DFT results

- Sc2Ni2SnS in R3m, -1% biaxial strain in the (0001) plane: GGA-PBEsol a-axis lattice constant 4.119 Å, unit-cell edge length c 20.33 Å, crystallographic density D$_{x}$ 5.970 g/cc, mean nearest-neighbour distance 2.440 Å, shortest S–X distance (X in the first shell) 2.342 Å, longest S bond length in the first coordination shell 2.960 Å